Calculated properties

Task: estimate the HSE06 ΔSCF on r²SCAN+rVV10 geometries result for a Ge atom (in Cl3Ge; bonded to 3 Cl, and to O of the surface) of reacted GeCl4 (split into Cl3Ge (on O) and Cl (on Hf)) on a-HfO2 (6.7 OH/nm²) (adsorbate coverage of 0.84 per nm²) (remark: its lab check passed, but had no case like this; one small patch, and a learned potential made the glass; a 3p hole stands in for the 3d one; other products may be lower).
Answer: core-level Ge 3d5/2 binding energy (from the vacuum level of the adsorbate-free surface, calibrated to one measured line) 37.46 eV

Q: What does HSE06 ΔSCF on r²SCAN+rVV10 geometries give for a surface Ge atom (bonded to 3 Ge, and to Si of the adsorbate; 0.4 Å below the adsorbate-free surface's top heavy atom) beside the adsorbed product of the step SiH2(NEt2)2 → SiH2(NEt2)* + NEt2* on clean Ge(100)-p(2×2) with buckled dimers (adsorbate coverage of 0.78 per nm²) (remark: its lab check passed, but had no case like this; a 3p hole stands in for the 3d one; the product may have lower forms)?
A: The core-level Ge 3d5/2 binding energy (from the vacuum level of the adsorbate-free surface, calibrated to one measured line) is 33.56 eV and the core-level Ge 3d5/2 binding-energy shift (relative to the substrate's own line) is -0.26 eV.

Q: What does r²SCAN ΔSCF on r²SCAN+rVV10 geometries give for a surface Ge atom (bonded to H, Si and Ge, and to Mo of the adsorbate; 1.4 Å below the adsorbate-free surface's top heavy atom) beside reacted MoF6 (split into F5Mo (on Ge) and F (on Si)) on Si0.5Ge0.5(100), with OH on each dimer's Si and H on its Ge, on alternate sides of the row (coverage 0.82 per nm²) (remark: its lab check passed, but had no case like this; one random arrangement of the alloy; a 3p hole stands in for the 3d one; other products may be lower; less sure, as electrons probably drifted into a level that the hole pulls down)?
A: The core-level Ge 3d5/2 binding energy (from the vacuum level of the adsorbate-free surface, calibrated to one measured line) is 33.41 eV, the core-level Ge 3d5/2 binding-energy shift (relative to the substrate's own line) is 0.09 eV and the final-state (screening) part of the Ge 3d5/2 shift (relative to the substrate's own line) is -0.02 eV.